Simulation summary

| Compound | System | Method | Remark | Optical dielectric constant normal to the c-axis | High-frequency dielectric constant parallel to the c axis |
|---|---|---|---|---|---|
| wurtzite AlN with Zn on 16.7% of the cation sites and Hf on 16.7% of the cation sites | (0001) film at -2% biaxial strain, one quasi-random Al32Zn8Hf8N48 cell | DFT-r2SCAN | the same calculation in r2SCAN+rVV10 missed its lab check | 5.03 | 5.26 |
| wurtzite AlN alloyed with Y at 4.17% of the cation sites | 0 GPa, Al46Y2N48 quasirandom supercell, single configuration | DFT-PBEsol | the same calculation in r2SCAN+rVV10 missed its lab check | 4.70 | 4.91 |
| wurtzite GaN alloyed with Y at 16.7% of the cation sites | (0001) growth plane, +2% biaxial strain, disorder represented by a single quasi-random Ga40Y8N48 supercell | DFT (LDA) | the same calculation in r2SCAN+rVV10 missed its lab check | 6.27 | 6.27 |
| wurtzite-type Al0.75Sc0.25N with zinc substituted on 8.33% and titanium on 8.33% of the cation sites | 0 GPa, Al28Sc12Ti4Zn4N48 quasirandom supercell, single configuration | r²SCAN+rVV10 | this method missed its lab check | 5.30 | 5.66 |
| wurtzite-type GaN with lithium substituted on 2.08% and hafnium on 4.17% of the cation sites | 0 GPa, Ga45Hf2LiN48 quasirandom supercell, single configuration | DFT-PBEsol | the same calculation in r2SCAN+rVV10 missed its lab check | 5.95 | 6.16 |
| wurtzite AlN with Zn on 8.33% of the cation sites and Si on 8.33% of the cation sites | (0001) film at -2% biaxial strain, one quasi-random Al40Zn4Si4N48 cell | DFT (LDA) | the same calculation in r2SCAN+rVV10 missed its lab check | 4.56 | 4.86 |
| wurtzite-type AlN with zinc substituted on 8.33% and zirconium on 8.33% of the cation sites | (0001) growth plane, +3% biaxial strain, disorder represented by a single quasi-random Al40Zn4Zr4N48 supercell | DFT-r2SCAN | the same calculation in r2SCAN+rVV10 missed its lab check | 4.75 | 4.99 |
| wurtzite Al0.75Sc0.25N alloyed with Lu at 4.17% of the cation sites | 0 GPa, Al34Sc12Lu2N48 quasirandom supercell, single configuration | DFT (LDA) | the same calculation in r2SCAN+rVV10 missed its lab check | 5.27 | 5.52 |